Formula & Case & Functional & Ga-P Wiberg bond order (bond to the leaving group) & Intrinsic atomic orbital charge on the central Ga [e] & Intrinsic atomic orbital charge on the leaving P [e] & Ga-F Wiberg bond order (forming bond) \\
\hline
TS1 structure for attack of HF on Ga(OH)2(H2O)-PH2 (a molecular model of GaP) leading to Ga–P cleavage in water & 2 further explicit waters, etchant at 1 mol/L, a path on which the metal first binds the new group; at this point: Ga-F forms, Ga-O breaks and 2 H transfers & ωB97M-V/SMD//B3LYP-D4 & 0.94 & 1.08 & -0.21 & 0.19 \\